Computed values

monoclinic ZrO2 (space group P21/c), titanium on the zirconium site adjacent to an oxygen vacancy, charge -1, spin 1/2, on the O site with 3 Zr at a mean 2.09 Å, about C1 symmetry by PBEsol on HSE06 geometries → integrated spin density summed over all O sites 0.12 electrons, integrated spin density summed over all Ti sites 0.84 electrons, integrated spin density summed over all Zr sites 0.04 electrons